DFT results

PBEsol, with the gap widened to HSE06's run on molybdenite (MoS2) [P63/mmc] finished: electronic permittivity with the gap widened to HSE06's = 10.9, static permittivity with the gap widened to HSE06's = 11.1
PBEsol, with the gap widened to HSE06's run on InGeO3 [C2/m], carriers: electrons finished: electronic permittivity with the gap widened to HSE06's = 3.9, static permittivity with the gap widened to HSE06's = 11.3